DFT results

Q: What does rev-vdW-DF2 give for CsLiCl2 (P4/nmm)?
A: The ΔHf is -2.08 eV atom⁻¹.

Q: What does BEEF-vdW give for discandium carbide (P63mc)?
A: The ΔHf is -0.48 eV atom⁻¹.

Q: What does GGA-PBEsol give for AlFeO2Sr6 (Fm-3m) (remark: doubtful)?
A: The ΔHf is -0.91 eV atom⁻¹.

Q: What does PBEsol+DMFT give for PtRu (Pmmn)?
A: The calculated E_gap is 0.00 eV.

Task: estimate the PET-OMat-S (machine-learned potential) result for Au3LiY4 (P4/mmm).
Answer: volume per atom 23.8 Å^3/atom

Q: What does r2SCAN meta-GGA give for GePt3Si2Ti2Zr (Cm)?
A: The highest phonon frequency at q = 0 for the cell used in the calculation is 352.7 cm⁻¹ and the ΔH_mix relative to Ti3Pt3GeSi2 (Imm2) and Zr3Pt3GeSi2 (Imm2) is 11.81 meV per atom.

Q: What does r2SCAN meta-GGA give for CoGe2Ir (Pmn21)?
A: The N(E) within ~0.2 eV of EF is 0.700 states/eV per atom.

Q: What does PET-OMat-S+D3(BJ) (machine-learned potential) give for chromium dinitride (P-6m2)?
A: The lowest optical phonon frequency at Γ (imaginary shown as negative) is 620.1 cm⁻¹.

Task: estimate the PBEsol+SOC result for Ga2Ti3 (R-3m).
Answer: N(E) within ~0.2 eV of EF 0.839 states/eV per atom, maximum spin magnetic moment on a single atom 0.469 Bohr magnetons and magnitude of the largest atomic orbital magnetic moment 0.011 Bohr magnetons

Task: estimate the MACE-MPA-0+D3(BJ) (machine-learned potential) result for ilmenite-type magnesium metagermanate (R-3) (+1.5% biaxial strain in the (10-10) plane).
Answer: lowest optical phonon frequency at Γ (imaginary shown as negative) 183.7 cm⁻¹

Task: estimate the vdW-DF3-opt2 result for Ca4La3YZn4 (Cm) (remark: doubtful: it includes the strain energy of another functional's geometry).
Answer: ΔH_mix relative to CaLaZn (I4mm) and CaYZn (I4mm) 5.480 meV per atom

Q: What does r2SCAN meta-GGA give for CoZnSi (P21/m)?
A: The N(E) within ~0.2 eV of EF is 0.413 states/eV per atom, the arithmetic mean of the Voigt and Reuss shear moduli is 71.85 GPa, the Hill Young's modulus EH is 182.1 GPa, the νH is 0.267, the vL (polycrystal) is 6.007 km/s and the polycrystalline transverse sound velocity is 3.386 km/s.